Simulation summary

Task: estimate the r²SCAN+D3(BJ) result for NaCdSb (space group Pnma) (ε_biax = -1.2% in the (100) plane).
Answer: E_strained − E_unstrained 2.287 meV atom⁻¹ and average in-plane stress (tensile positive) -1.200 GPa

Q: What does PBEsol give for InGa2AlAs4 (space group P-4m2)?
A: The electron effective mass m* is 0.03 m_e.

Q: What does SevenNet-0 (machine-learned potential) give for BaTiTe2H2 (space group Pmm2) (ε_biax = +0.75% in the (100) plane)?
A: The average volume per atom is 21 Å3/atom.

Task: estimate the r²SCAN+D4 result for AgBaLaTeO6 (space group F-43m).
Answer: lowest optical-branch frequency at the BZ center (negative for an imaginary mode) -238.3 1/cm